First-principles data

## P in place of one Zr atom 4.3 Å below the Si-terminated ZrSi2(021) surface, axes c < a < b, P relaxes off the site
rev-vdW-DF2 results
remark: this method missed its lab check on pure metals; reference state: metastable, as a structure with a displaced host atom lies lower
segregation energy E_seg with respect to the same type of site at a depth of 4.6 Å (negative if this site is favoured): 0.14 eV

## RuAl (ruthenium aluminide) in Pm-3m, no. 221, substitutional Fe on the Ru site at the [001](110) unstable stacking fault
RPBE on r²SCAN geometries results
remark: not checked against measurements; the reference site may not be converged; the straight path's top, though a path that relaxes sideways is lower
segregation energy at the site closest to the fault plane (negative = bound): 0.054 eV
ΔE_seg (most favorable site near the fault, negative = segregation favored): -0.031 eV

## AlN (aluminum nitride) in P63mc, no. 186, Si substituting for N at a prismatic stacking fault (PSF) on (11-20), fault vector 1/2[1-101], defect charge q = -1
r2SCAN results
remark: not checked against measurements
segregation energy at the site closest to the fault plane (negative = bound): -1.252 eV

## Mo (molybdenum) in Im-3m, no. 229, Ti substituting for Mo at the unstable stacking fault for 1/2[1-11] slip on (110)
r2SCAN results
remark: not checked against measurements
segregation energy at the site closest to the fault plane (negative = bound): 0.021 eV
ΔE_seg (most favorable site near the fault, negative = segregation favored): 0.019 eV
change in fault energy per 1% of sites, estimated for a dilute random solid solution: 6.7 mJ/m²

## ZnSe in F-43m, In on Zn's site at the intrinsic stacking fault on (111), charge +1
HSE06 on r²SCAN geometries results
remark: not checked against measurements
dopant segregation energy at the site closest to the fault plane, taken from the side of the polar fault with the lower dopant energy, negative values meaning segregation is favored: -0.010 eV

## Ru in P63/mmc, Al on Ru's site at the coherent twin boundary on (10-12)
r2SCAN results
remark: not checked against measurements; the reference site may not be converged
ΔE_seg (smaller-volume site in the fault plane, negative = segregation favored): -0.526 eV

## GaN (gallium nitride) in P63mc, no. 186, S substituting for N at a prismatic stacking fault (PSF) on (11-20), fault vector 1/2[1-101], defect charge q = +1
HSE06 on r²SCAN geometries results
remark: not checked against measurements
segregation energy at the site closest to the fault plane (negative = bound): -0.316 eV

## BN (boron nitride) in F-43m, no. 216, antimony replacing nitrogen at the intrinsic stacking fault on the (111) plane, net charge 0 e
PBEsol on r²SCAN geometries results
remark: not checked against measurements
segregation energy at the site closest to the fault plane (negative = bound): -0.410 eV